DFT results

| Formula | Space group | System | Method | Electronic DOS in a window of about ±0.4 eV centered on the Fermi energy [states/eV per atom] |
|---|---|---|---|---|
| NbMoRu6 | P4/mmm | W substituting for Nb, 1 in 4 | HSE | 0.771 |